DFT results

When ordered Ba4BiAs0.5P0.5 (space group Amm2, No. 38) is calculated with AM05, the volume is 39.5 Å³ per atom. We ran DFT (PBE) on hcp yttrium (space group P63/mmc, No. 194) and found that its basal-plane ρλ is 15.12 10⁻¹⁶ Ω m² and its c-axis resistivity–mean free path product is 6.382 10⁻¹⁶ Ω m². We ran DFT (PBEsol) on MnCoAs4 (space group P2/m) (+1% biaxial strain in the (001) plane) and found that its volume is 15.2 Å³ per atom. When Pd (Fm-3m) is measured, the density is 12.02 g/cm³ (cubic, 293 K) and a = 3.888 Å (fcc). We ran DFT (PBEsol) on Pd (space group Fm-3m) and found that its volumetric mass density is 12.10 g/cm3, its nearest-neighbor distance averaged over all atoms is 2.744 Å, its lattice constant a is 3.880 Å and its average nearest-neighbor distance at the 12-coordinate Pd site is 2.744 Å.